{"compound": "SiCl3OCH(CH3)2 on (131)-oriented C54 TiSi2 with a mixed Si/Ti terminating layer (crystal axes chosen so that a < b < c)", "method": "optB88-vdW//rev-vdW-DF2", "remark": "the same calculation in rev-vdW-DF2 missed its lab check on binding energies", "free energy of adsorption with harmonic vibrational contributions at 200 °C and 10 Pa [eV]": 0.05, "free energy of adsorption with harmonic vibrational contributions at 300 °C and 10 Pa [eV]": 0.33, "free energy of adsorption with harmonic vibrational contributions at 400 °C and 10 Pa [eV]": 0.61}
{"compound": "O2 on Ru(0001)", "method": "r²SCAN+rVV10//rev-vdW-DF2", "remark": "the same calculation in rev-vdW-DF2 missed its lab check on binding energies; some starts fell apart, so it may be short-lived", "free energy of adsorption with harmonic vibrational contributions at 200 °C and 10 Pa [eV]": 0.34, "free energy of adsorption with harmonic vibrational contributions at 300 °C and 10 Pa [eV]": 0.57, "free energy of adsorption with harmonic vibrational contributions at 400 °C and 10 Pa [eV]": 0.80}
{"compound": "cyclo[CH2CH2CH2CH2CH2CH2] adsorbed on Ir(211)", "method": "rev-vdW-DF2", "remark": "this method missed its lab check on binding energies", "free energy of adsorption with harmonic vibrational contributions at 200 °C and 10 Pa [eV]": 0.23, "free energy of adsorption with harmonic vibrational contributions at 300 °C and 10 Pa [eV]": 0.46, "free energy of adsorption with harmonic vibrational contributions at 400 °C and 10 Pa [eV]": 0.69}
{"compound": "RhCl(PF3)2 on the mixed aluminum/rhodium-terminated RhAl (110) surface", "method": "rev-vdW-DF2", "remark": "this method missed its lab check on binding energies; some starts fell apart, so it may be short-lived", "free energy of adsorption with harmonic vibrational contributions at 200 °C and 10 Pa [eV]": -1.69, "free energy of adsorption with harmonic vibrational contributions at 300 °C and 10 Pa [eV]": -1.42, "free energy of adsorption with harmonic vibrational contributions at 400 °C and 10 Pa [eV]": -1.14}
{"compound": "Al(CH3)Cl2 on the Al-terminated (001) surface of θ-phase CuAl2", "method": "optB88-vdW//rev-vdW-DF2", "remark": "the same calculation in rev-vdW-DF2 missed its lab check on binding energies", "free energy of adsorption with harmonic vibrational contributions at 200 °C and 10 Pa [eV]": -0.43, "free energy of adsorption with harmonic vibrational contributions at 300 °C and 10 Pa [eV]": -0.17, "free energy of adsorption with harmonic vibrational contributions at 400 °C and 10 Pa [eV]": 0.09}
{"compound": "surface-bound SiH3I on silicon-terminated tetragonal WSi2(112)", "method": "rev-vdW-DF2", "remark": "this method missed its lab check on binding energies", "free energy of adsorption with harmonic vibrational contributions at 200 °C and 10 Pa [eV]": 0.66, "free energy of adsorption with harmonic vibrational contributions at 300 °C and 10 Pa [eV]": 0.89, "free energy of adsorption with harmonic vibrational contributions at 400 °C and 10 Pa [eV]": 1.11}
{"compound": "adsorbed SiCl2F2 on Si-terminated TaSi2(10-12)", "method": "optB88-vdW//rev-vdW-DF2", "remark": "the same calculation in rev-vdW-DF2 missed its lab check on binding energies", "free energy of adsorption with harmonic vibrational contributions at 200 °C and 10 Pa [eV]": 0.78, "free energy of adsorption with harmonic vibrational contributions at 300 °C and 10 Pa [eV]": 1.01, "free energy of adsorption with harmonic vibrational contributions at 400 °C and 10 Pa [eV]": 1.24}
{"compound": "AlCl adsorbed on Mo(111)", "method": "optB88-vdW//rev-vdW-DF2", "remark": "the same calculation in rev-vdW-DF2 missed its lab check on binding energies; some starts fell apart, so it may be short-lived", "free energy of adsorption with harmonic vibrational contributions at 200 °C and 10 Pa [eV]": -2.20, "free energy of adsorption with harmonic vibrational contributions at 300 °C and 10 Pa [eV]": -1.96, "free energy of adsorption with harmonic vibrational contributions at 400 °C and 10 Pa [eV]": -1.72}
{"compound": "Al(CH3CH(CH2)CH3)2(CH2CHCH2) adsorbed on Al/Ni-terminated NiAl(110)", "method": "optB88-vdW//rev-vdW-DF2", "remark": "the same calculation in rev-vdW-DF2 missed its lab check on binding energies; some starts fell apart, so it may be short-lived", "free energy of adsorption with harmonic vibrational contributions at 200 °C and 10 Pa [eV]": -0.08, "free energy of adsorption with harmonic vibrational contributions at 300 °C and 10 Pa [eV]": 0.22, "free energy of adsorption with harmonic vibrational contributions at 400 °C and 10 Pa [eV]": 0.52}
{"compound": "adsorbed HBr on the Al-terminated γ-TiAl(110) surface", "method": "r²SCAN+rVV10//rev-vdW-DF2", "remark": "the same calculation in rev-vdW-DF2 missed its lab check on binding energies; the slab's lower magnetic state isn't used", "free energy of adsorption with harmonic vibrational contributions at 200 °C and 10 Pa [eV]": 0.72, "free energy of adsorption with harmonic vibrational contributions at 300 °C and 10 Pa [eV]": 0.92, "free energy of adsorption with harmonic vibrational contributions at 400 °C and 10 Pa [eV]": 1.12}
{"compound": "adsorbed CH3C(CH2)CH3 on Al-terminated RuAl(100)", "method": "r²SCAN+rVV10//rev-vdW-DF2", "remark": "the same calculation in rev-vdW-DF2 missed its lab check on binding energies", "free energy of adsorption with harmonic vibrational contributions at 200 °C and 10 Pa [eV]": 0.60, "free energy of adsorption with harmonic vibrational contributions at 300 °C and 10 Pa [eV]": 0.87, "free energy of adsorption with harmonic vibrational contributions at 400 °C and 10 Pa [eV]": 1.13}
{"compound": "Al/Co-terminated CoAl(110) slab with adsorbed Al(iPr-amd)Cl2", "system": "iPr-amd: N,N'-diisopropylacetamidinate", "method": "optB88-vdW//rev-vdW-DF2", "remark": "the same calculation in rev-vdW-DF2 missed its lab check on binding energies; the program warned about an electronic state", "free energy of adsorption with harmonic vibrational contributions at 200 °C and 10 Pa [eV]": 0.00, "free energy of adsorption with harmonic vibrational contributions at 300 °C and 10 Pa [eV]": 0.34, "free energy of adsorption with harmonic vibrational contributions at 400 °C and 10 Pa [eV]": 0.67}
{"compound": "F_ad on Rh(111)", "method": "optB88-vdW//rev-vdW-DF2", "remark": "the same calculation in rev-vdW-DF2 missed its lab check on binding energies", "free energy of adsorption with harmonic vibrational contributions at 200 °C and 10 Pa [eV]": -2.76, "free energy of adsorption with harmonic vibrational contributions at 300 °C and 10 Pa [eV]": -2.56, "free energy of adsorption with harmonic vibrational contributions at 400 °C and 10 Pa [eV]": -2.36}
{"compound": "AlH(CH3)2 on the mixed aluminum/iridium-terminated IrAl (110) surface", "method": "rev-vdW-DF2", "remark": "this method missed its lab check on binding energies; a bond is so stretched that an adsorbate may be little more than its pieces", "free energy of adsorption with harmonic vibrational contributions at 200 °C and 10 Pa [eV]": -1.57, "free energy of adsorption with harmonic vibrational contributions at 300 °C and 10 Pa [eV]": -1.31, "free energy of adsorption with harmonic vibrational contributions at 400 °C and 10 Pa [eV]": -1.06}
{"compound": "Al(CH3CH(CH2)CH3)2Cl adsorbed on the Al-terminated Al3Ta(110) surface", "method": "optB88-vdW//rev-vdW-DF2", "remark": "the same calculation in rev-vdW-DF2 missed its lab check on binding energies; a pose with a barely broken bond is lower; some starts fell apart, so it may be short-lived", "free energy of adsorption with harmonic vibrational contributions at 200 °C and 10 Pa [eV]": -0.33, "free energy of adsorption with harmonic vibrational contributions at 300 °C and 10 Pa [eV]": -0.03, "free energy of adsorption with harmonic vibrational contributions at 400 °C and 10 Pa [eV]": 0.27}
{"compound": "Si-terminated MoSi2(10-11) slab (hexagonal bulk structure) with Si3H8 adsorbed", "method": "r²SCAN+rVV10//rev-vdW-DF2", "remark": "the same calculation in rev-vdW-DF2 missed its lab check on binding energies", "free energy of adsorption with harmonic vibrational contributions at 200 °C and 10 Pa [eV]": 0.72, "free energy of adsorption with harmonic vibrational contributions at 300 °C and 10 Pa [eV]": 0.96, "free energy of adsorption with harmonic vibrational contributions at 400 °C and 10 Pa [eV]": 1.20}
{"compound": "SiCl3OC(CH3)(CHC(CH3)(O))/CoSi2(110) (Co/Si termination)", "method": "r²SCAN+rVV10//rev-vdW-DF2", "remark": "the same calculation in rev-vdW-DF2 missed its lab check on binding energies; a lower, chelated state may have been missed", "free energy of adsorption with harmonic vibrational contributions at 200 °C and 10 Pa [eV]": -0.65, "free energy of adsorption with harmonic vibrational contributions at 300 °C and 10 Pa [eV]": -0.33, "free energy of adsorption with harmonic vibrational contributions at 400 °C and 10 Pa [eV]": -0.01}
{"compound": "Al(CH3CH(CH2)CH3)2(N(CH3)2) adsorbed on Al-terminated Al3Ti(110)", "method": "rev-vdW-DF2", "remark": "this method missed its lab check on binding energies", "free energy of adsorption with harmonic vibrational contributions at 200 °C and 10 Pa [eV]": -0.34, "free energy of adsorption with harmonic vibrational contributions at 300 °C and 10 Pa [eV]": -0.03, "free energy of adsorption with harmonic vibrational contributions at 400 °C and 10 Pa [eV]": 0.28}
{"compound": "SiH3F adsorbed on Si-terminated IrSi(011) (axes b < a < c)", "method": "rev-vdW-DF2", "remark": "this method missed its lab check on binding energies; some starts fell apart, so it may be short-lived", "free energy of adsorption with harmonic vibrational contributions at 200 °C and 10 Pa [eV]": 0.77, "free energy of adsorption with harmonic vibrational contributions at 300 °C and 10 Pa [eV]": 0.98, "free energy of adsorption with harmonic vibrational contributions at 400 °C and 10 Pa [eV]": 1.18}
{"compound": "SiBr2(CH3)2 on W(110)", "method": "optB88-vdW//rev-vdW-DF2", "remark": "the same calculation in rev-vdW-DF2 missed its lab check on binding energies", "free energy of adsorption with harmonic vibrational contributions at 200 °C and 10 Pa [eV]": 0.32, "free energy of adsorption with harmonic vibrational contributions at 300 °C and 10 Pa [eV]": 0.57, "free energy of adsorption with harmonic vibrational contributions at 400 °C and 10 Pa [eV]": 0.82}
{"compound": "SiF4 adsorbed on Si-terminated MnP-type RhSi(011) (axes b < a < c)", "method": "r²SCAN+rVV10//rev-vdW-DF2", "remark": "the same calculation in rev-vdW-DF2 missed its lab check on binding energies", "free energy of adsorption with harmonic vibrational contributions at 200 °C and 10 Pa [eV]": 0.77, "free energy of adsorption with harmonic vibrational contributions at 300 °C and 10 Pa [eV]": 0.98, "free energy of adsorption with harmonic vibrational contributions at 400 °C and 10 Pa [eV]": 1.18}
{"compound": "BH3 on Cu(111)", "method": "rev-vdW-DF2", "remark": "this method missed its lab check on binding energies", "free energy of adsorption with harmonic vibrational contributions at 200 °C and 10 Pa [eV]": -0.27, "free energy of adsorption with harmonic vibrational contributions at 300 °C and 10 Pa [eV]": -0.04, "free energy of adsorption with harmonic vibrational contributions at 400 °C and 10 Pa [eV]": 0.20}
{"compound": "CH4 on the Ru/Si-terminated CsCl-type RuSi(110) surface", "method": "rev-vdW-DF2", "remark": "this method missed its lab check on binding energies", "free energy of adsorption with harmonic vibrational contributions at 200 °C and 10 Pa [eV]": 0.67, "free energy of adsorption with harmonic vibrational contributions at 300 °C and 10 Pa [eV]": 0.82, "free energy of adsorption with harmonic vibrational contributions at 400 °C and 10 Pa [eV]": 0.97}
{"compound": "surface-bound SiI2 on (210)-oriented TiSi (silicon termination, axial lengths b < c < a)", "method": "r²SCAN+rVV10//rev-vdW-DF2", "remark": "the same calculation in rev-vdW-DF2 missed its lab check on binding energies; a bond is so stretched that an adsorbate may be little more than its pieces", "free energy of adsorption with harmonic vibrational contributions at 200 °C and 10 Pa [eV]": -1.79, "free energy of adsorption with harmonic vibrational contributions at 300 °C and 10 Pa [eV]": -1.52, "free energy of adsorption with harmonic vibrational contributions at 400 °C and 10 Pa [eV]": -1.26}